First-principles data

orthorhombic ZrTiTa$_{2}$Si$_{2}$ in Amm2 (external pressure of 6 GPa) was studied in LDA, where its near-Fermi-level density of states (DOS, window half-width ≈ 0.2 eV) equals 0.845 states/eV per atom. Ba2TiPbO6 in P4/mmm was studied in GGA-PBEsol, where its near-Fermi-level density of states (DOS, window half-width ≈ 0.2 eV) equals 0.040 states/eV per atom. Within r²SCAN, AgLu2Ge2 in P4/mbm is found to have a near-Fermi-level density of states (DOS, window half-width ≈ 0.2 eV) of 0.412 states/eV per atom. Within GGA-PBE, cubic AuScPb$_{2}$ in Fm$\bar{3}$m is found to have a near-Fermi-level density of states (DOS, window half-width ≈ 0.2 eV) of 0.893 states/eV per atom, a ⟨v$_{F}$⟩ of 4.603 10⁵ m/s, an elastic tensor component C$_{11}$ of 55.31 GPa, an elastic tensor component C$_{12}$ of 61.31 GPa and an elastic tensor component C$_{44}$ of -6.60 GPa. Within AM05, orthorhombic TiMo in Cmmm (+1% (001) biaxial strain) is found to have a near-Fermi-level density of states (DOS, window half-width ≈ 0.2 eV) of 1.136 states/eV per atom, a ⟨v$_{F}$⟩ of 4.616 10⁵ m/s, a ΔE vs. the undeformed cell of 1.694 meV per atom and a half-trace of the in-plane stress tensor (compression negative) of 2.504 GPa. Within GGA-PBE, tetragonal AlWMo in I4mm is found to have a near-Fermi-level density of states (DOS, window half-width ≈ 0.2 eV) of 0.766 states/eV per atom and a ⟨v$_{F}$⟩ of 3.546 10⁵ m/s. Within GGA-PBEsol, trigonal AgCuIn in P3m1 is found to have a near-Fermi-level density of states (DOS, window half-width ≈ 0.2 eV) of 0.250 states/eV per atom and a ⟨v$_{F}$⟩ of 11.44 10⁵ m/s. Within GGA-PBEsol, monoclinic CoPt$_{2}$NiSi$_{4}$ in Pm (in the CoPt$_{2}$PdSi$_{4}$ lattice) is found to have a near-Fermi-level density of states (DOS, window half-width ≈ 0.2 eV) of 0.307 states/eV per atom. Within rSCAN, cubic ReNiAs in F$\bar{4}$3m (in the ReNiSb lattice) is found to have a near-Fermi-level density of states (DOS, window half-width ≈ 0.2 eV) of 0.580 states/eV per atom, a ⟨v$_{F}$⟩ of 4.614 10⁵ m/s, a near-E$_{F}$ spin polarization of -9.04 % and a maximum local spin moment of 2.397 μB. Within GGA-PBEsol, InAlNSb in Pmm2 is found to have a near-Fermi-level density of states (DOS, window half-width ≈ 0.2 eV) of 0.306 states/eV per atom. orthorhombic CoCuAl$_{2}$ in Pmc2$_{1}$ was studied in GGA-PBEsol, where its near-Fermi-level density of states (DOS, window half-width ≈ 0.2 eV) equals 0.428 states/eV per atom. Ge2SiC in P3m1 (+3% biaxial strain in the (0001) plane) was studied in GFN1-xTB (tight binding), where its near-Fermi-level density of states (DOS, window half-width ≈ 0.2 eV) equals 0.135 states/eV per atom, its ΔE vs. the undeformed cell equals 16.28 meV per atom and its half-trace of the in-plane stress tensor (compression negative) equals 4.562 GPa. GeSe in P63/mmc was studied in LDA, where its near-Fermi-level density of states (DOS, window half-width ≈ 0.2 eV) equals 0.183 states/eV per atom, its ⟨v$_{F}$⟩ equals 6.974 10⁵ m/s, its relative energy vs. the Pnma polymorph equals 65.67 meV per atom, its modulus of rigidity (Hill average) equals 35.74 GPa, its E$_{Hill}$ equals 90.78 GPa and its Poisson's ratio (Hill) equals 0.270. ScCuCdAl in F-43m was studied in GGA-PBEsol, where its near-Fermi-level density of states (DOS, window half-width ≈ 0.2 eV) equals 0.365 states/eV per atom and its ⟨v$_{F}$⟩ equals 6.436 10⁵ m/s. Within revPBE, rock salt lanthanum arsenide (remark: doubtful) is found to have a near-Fermi-level density of states (DOS, window half-width ≈ 0.2 eV) of 0.081 states/eV per atom. hexagonal TiMoS$_{4}$ in P$\bar{6}$m2 (in the WMoS$_{4}$ lattice) was studied in rSCAN (remark: doubtful), where its near-Fermi-level density of states (DOS, window half-width ≈ 0.2 eV) equals 0.113 states/eV per atom.